Computed values

Sc2Se3 (space group Fddd, #70), (010) face, 8.0 Å film; GGA-PBEsol; surface energy: 0.50 J/m2